| Formula | Space group | Case | Method | Remark | 600 K Seebeck coefficient when doped to 1e+18 carriers per cubic centimeter [μV K⁻¹] | 600 K Seebeck coefficient when doped to 1e+19 carriers per cubic centimeter [μV K⁻¹] | 600 K Seebeck coefficient when doped to 1e+20 carriers per cubic centimeter [μV K⁻¹] | 600 K Seebeck coefficient when doped to 1e+21 carriers per cubic centimeter [μV K⁻¹] |
|---|---|---|---|---|---|---|---|---|
| NdRh3C | No. 221 | mobile holes (h⁺) | r²SCAN+SOC | The undoped crystal's own electrons and holes change the coefficient by 10 μV/K or more up to 10²¹ per cm³ at 300 K, up to 10²¹ at 600 K and up to 10²¹ at 900 K, and the second set's often at heavier doping and lower temperature too. Those values, of which some even have their sign reversed, hang on the overlap, and on giving electrons and holes the same relaxation time. r2SCAN can close a real gap. In the DFT code and without spin-orbit coupling, HSE06 gives these bands no gap | -12 | -12 | -12 | -4 |
| alpha-La2W2O9 | - | n-type conduction | r²SCAN+SOC | The electrons are so heavy that they may hop rather than move in bands, which the calculation assumes | -724 | -526 | -327 | -121 |